Simulation summary

vdW-DF gives alpha-SnO (space group P4/nmm) (remark: doubtful: it relaxed to a cell whose proportions differ from the given one's by over 8%) an energy per atom referenced to the Cmce structure of -95.26 meV per atom.